clean Ge(001)-(2×1), reaction Se (adatom) + Ge (top layer) → Se (top layer) + Ge (adatom) (incorporation of an adatom), 2.56 nm² supercell by r2SCAN+rVV10 → mean length of the Se atom's bonds to the host (as an adatom) 2.41 Å, mean length of the Se atom's bonds to the host (in the top layer) 2.56 Å